DFT results

crystal & case & functional & remark & result \\
\hline
a-HfO2 with a surface OH coverage of 6.7 per nm² & reaction O-H* + ZrCp(NMe2)3 → O-Zr(C5H5)(NMe2)2* + HNMe2 (ZrCp(NMe2)3 = (cyclopentadienyl)tris(dimethylamido)zirconium) at a full inhibitor layer of aniline (bound by aniline + OH* → C6H6N* + H2O; 4.2 per nm²), 1.19 nm² supercell & r2SCAN+rVV10 & not checked against measurements; a surface atom is drawn up, over an unknown barrier; one patch of a glass that a learned potential made & ΔE, separated reactants → adsorbed products 1.07 eV; reaction energy including product desorption, relative to the separated reactants 0.85 eV \\
bare W(110) & reaction Al(iBu)3 → C12H26Al* + H* (by C-H scission; Al(iBu)3 = triisobutylaluminium) at a full inhibitor layer of (dimethylamino)trimethylsilane (bound by SiMe3(NMe2) → SiC5H14N* + ½ H2; 2.0 per nm²), 1.48 nm² cell & r2SCAN+rVV10 & not checked against measurements; the inhibitors move aside, over an unknown barrier & transition-state energy relative to the separated reactants 0.76 eV; reaction barrier from the adsorbed state 1.60 eV; ΔE_TS = E_TS(with inhibitor) − E_TS(without inhibitor), best site on each surface 3.45 eV; ΔE, separated reactants → adsorbed products -0.30 eV \\
TiN (100), bare & SiH3(NSi2H6) adsorbed on a full inhibitor layer of aniline (bound by aniline → C6H6N* + ½ H2; 4.5 per nm²), less one molecule per cell,, 1.78 nm² supercell & optB88-vdW//r2SCAN+rVV10 & not checked against measurements & energy change on adsorption of the intact molecule (negative if bound) -1.13 eV \\
clean Ru(0001) & reaction [C6H5N]H* + Rh(acac)3 → [C6H5N]Rh(acac)2* + Hacac (Rh(acac)3 = tris(acetylacetonato)rhodium) at a full inhibitor layer of aniline (bound by aniline → C6H6N* + ½ H2; 1.9 per nm²), cell footprint 1.57 nm², gas pressure set to 10 Pa & transition-state theory on optB88-vdW//r2SCAN+rVV10 & not checked against measurements; the top may be a constrained point on the way into the layer; with estimated vibrations & log10 k_fwd (k_fwd in s⁻¹, adsorbed reactant) at 250 °C -1.9 \\
clean Co(0001) & reaction Hf(NMe2)4 → Hf(NMe2)3* + NMe2* (Hf(NMe2)4 = tetrakis(dimethylamido)hafnium) at a full inhibitor layer of butylphosphonic acid (bound by BuPO3H2 → PC4H10O3* + ½ H2; 5.4 per nm²), cell footprint 1.47 nm², gas pressure set to 10 Pa & transition-state theory on r2SCAN+rVV10 & not checked against measurements; a surface atom is drawn up, over an unknown barrier; from a constrained structure, not a true saddle; the final products' energy is unknown; the top may be a constrained point on the way into the layer; with estimated vibrations & lg(r_net / s⁻¹) per site, competing pathways excluded, T = 150 °C -58.8; lg(r_net / s⁻¹) per site, competing pathways excluded, T = 250 °C -48.6; lg(r_net / s⁻¹) per site, competing pathways excluded, T = 350 °C -41.6 \\
hydroxylated rutile SnO2 (110) slab with 4.7 terminal OH/nm² and 4.7 bridging OH/nm² & MoO2Cl2 adsorbed on a full inhibitor layer of (dimethylamino)trimethylsilane (bound by SiMe3(NMe2) + H* → SiC3H9* + C2H7N; 2.3 per nm²), less one molecule per cell,, 1.29 nm² supercell & transition-state theory on HSE06-D3(BJ)//r2SCAN+rVV10 & not checked against measurements; sensitive to the slab's thickness; with estimated vibrations & Arrhenius parameter E_a of molecular desorption at 400 °C 1.10 eV; log10 of the rate constant for non-dissociative desorption in s⁻¹ at 250 °C 6.8; log10 of the rate constant for non-dissociative desorption in s⁻¹ at 400 °C 9.2; log10 of the rate constant for non-dissociative desorption in s⁻¹ at 550 °C 10.7 \\
clean Cu(111) & (tert-butylimido)tris(dimethylamido)tantalum adsorbed on a full inhibitor layer of aniline (bound by aniline → C6H6N* + ½ H2; 5.4 per nm²), cell footprint 1.48 nm², gas pressure set to 10 Pa & transition-state theory on optB88-vdW//r2SCAN+rVV10 & not checked against measurements; with estimated vibrations & log10 θ_mol,eq (fractional, non-reactive) at 250 °C -7.9 \\
bare c-TaN(100) (distorted) & reaction [C2H3O2]* + HfCl4 → Cl* + [C2H3O2]HfCl3* at a full inhibitor layer of acetic acid (bound by AcOH → C2H3O2* + ½ H2; 5.2 per nm²), 1.54 nm² supercell & rev-vdW-DF2//r2SCAN+rVV10 & not checked against measurements; in the adsorbed product the ligand only bridges to the surface; the ideal slab's distortion is peculiar to this cell & ΔE, separated reactants → adsorbed products -0.65 eV \\